DFT results

Compound; Case; Theory; Remark; Result
the reaction CH2C* + O* → CHC* + OH* on Ir(111); -; harmonic transition-state theory on RPBE//rev-vdW-DF2; -; "log10 of the forward rate constant in s⁻¹ (200 °C, per site at unit coverages) -2.8; log10 of the forward rate constant in s⁻¹ (300 °C, per site at unit coverages) 0.0; log10 of the forward rate constant in s⁻¹ (400 °C, per site at unit coverages) 2.0; log10 of the backward rate constant in s⁻¹ (300 °C, per site at unit coverages) 7.4"
breakdown of CH₃CH(CH₃)NC(CH₃)NC(CH₃)₂O already adsorbed on copper (111) into CH₃CH(CH₃)NC(CH₃)N* and CH₃C(CH₃)O*; -; harmonic transition-state theory on optB88-vdW//rev-vdW-DF2; the same calculation in rev-vdW-DF2 missed its lab check on barriers; "log10 of the forward rate constant in s⁻¹ (200 °C) 5.9; log10 of the forward rate constant in s⁻¹ (300 °C) 7.3; log10 of the forward rate constant in s⁻¹ (400 °C) 8.2; log10 of the backward rate constant in s⁻¹ (300 °C, per site at unit coverages) 6.1"
breakdown of W(CH₃)Cl₄ already adsorbed on tungsten (110) into WCl₄* and CH₃*; -; harmonic transition-state theory on RPBE//rev-vdW-DF2; -; "log10 of the forward rate constant in s⁻¹ (200 °C) 8.0; log10 of the forward rate constant in s⁻¹ (300 °C) 8.9; log10 of the forward rate constant in s⁻¹ (400 °C) 9.5; log10 of the backward rate constant in s⁻¹ (300 °C, per site at unit coverages) 4.5"
AlClI₂* → AlI₂* + Cl* on Al/Co-terminated CoAl(110); -; harmonic transition-state theory on optB88-vdW//rev-vdW-DF2; "the same calculation in rev-vdW-DF2 missed its lab check on barriers; an adsorbate has partly split"; "log10 of the forward rate constant in s⁻¹ (200 °C) 2.9; log10 of the forward rate constant in s⁻¹ (300 °C) 4.7; log10 of the forward rate constant in s⁻¹ (400 °C) 5.9"
the reaction Mo(Cp)* → Mo(cyclo[CCHCHCHCH])* + H* on Si-terminated hexagonal MoSi2(10-11); -; harmonic transition-state theory on RPBE//rev-vdW-DF2; -; "log10 of the forward rate constant in s⁻¹ (200 °C) -5.3; log10 of the forward rate constant in s⁻¹ (300 °C) -2.3; log10 of the forward rate constant in s⁻¹ (400 °C) -0.1; log10 of the backward rate constant in s⁻¹ (300 °C, per site at unit coverages) -0.6"
H₂O* → OH* + H* on Ru(0001) precovered with 7.9 O/nm²; surface cell area 1.02 nm²; harmonic transition-state theory on RPBE//rev-vdW-DF2; -; "log10 of the forward rate constant in s⁻¹ (200 °C) 2.6; log10 of the forward rate constant in s⁻¹ (300 °C) 4.4; log10 of the forward rate constant in s⁻¹ (400 °C) 5.7; log10 of the backward rate constant in s⁻¹ (300 °C, per site at unit coverages) 9.7; log10 of the reaction probability per collision from the gas (300 °C, if the layer doesn't block it) -9.7"
CH₃NH₂* → CH₃NH* + H* on the N-terminated ε-TaN(101̄1) surface; -; harmonic transition-state theory on rev-vdW-DF2; this method missed its lab check on barriers; "log10 of the forward rate constant in s⁻¹ (200 °C) 5.8; log10 of the forward rate constant in s⁻¹ (300 °C) 7.0; log10 of the forward rate constant in s⁻¹ (400 °C) 7.9; log10 of the backward rate constant in s⁻¹ (300 °C, per site at unit coverages) -3.2; log10 of the reaction probability per collision from the gas (300 °C) 0.0"
reaction SiHCH₃* → CH₃* + SiH* on Si-terminated IrSi(011) (axes b < a < c); -; harmonic transition-state theory on r2SCAN+rVV10//rev-vdW-DF2; the same calculation in rev-vdW-DF2 missed its lab check on barriers; "log10 of the forward rate constant in s⁻¹ (200 °C) 3.8; log10 of the forward rate constant in s⁻¹ (300 °C) 5.3; log10 of the forward rate constant in s⁻¹ (400 °C) 6.4; log10 of the backward rate constant in s⁻¹ (300 °C, per site at unit coverages) 5.2"
the reaction AlH2Br* → AlHBr* + H* on Al-terminated Al3Ti(110); -; harmonic transition-state theory on optB88-vdW//rev-vdW-DF2; the same calculation in rev-vdW-DF2 missed its lab check on barriers; "log10 of the forward rate constant in s⁻¹ (200 °C) 9.4; log10 of the forward rate constant in s⁻¹ (300 °C) 10.1; log10 of the forward rate constant in s⁻¹ (400 °C) 10.6; log10 of the backward rate constant in s⁻¹ (300 °C, per site at unit coverages) 10.5; log10 of the reaction probability per collision from the gas (300 °C) 0.0"
TiBr₃* → TiBr₂* + Br* on N/Ti-terminated TiN(100); -; harmonic transition-state theory on r2SCAN+rVV10//rev-vdW-DF2; the same calculation in rev-vdW-DF2 missed its lab check on barriers; "log10 of the forward rate constant in s⁻¹ (200 °C) 4.6; log10 of the forward rate constant in s⁻¹ (300 °C) 6.0; log10 of the forward rate constant in s⁻¹ (400 °C) 7.0; log10 of the backward rate constant in s⁻¹ (300 °C, per site at unit coverages) 9.9"
breakdown of Al(CH₃)Cl already adsorbed on molybdenum (321) into AlCl* and CH₃*; -; harmonic transition-state theory on RPBE//rev-vdW-DF2; -; "log10 of the forward rate constant in s⁻¹ (200 °C) 10.4; log10 of the forward rate constant in s⁻¹ (300 °C) 10.8; log10 of the forward rate constant in s⁻¹ (400 °C) 11.0; log10 of the backward rate constant in s⁻¹ (300 °C, per site at unit coverages) 4.0"
CNH* ⟶ CN* + H* at the Ni-terminated (100) facet of δ-phase Ni₂Si (lattice constants b < a < c); -; harmonic transition-state theory on r2SCAN+rVV10//rev-vdW-DF2; the same calculation in rev-vdW-DF2 missed its lab check on barriers; "log10 of the forward rate constant in s⁻¹ (200 °C) 5.2; log10 of the forward rate constant in s⁻¹ (300 °C) 6.6; log10 of the forward rate constant in s⁻¹ (400 °C) 7.6; log10 of the backward rate constant in s⁻¹ (300 °C, per site at unit coverages) 4.2"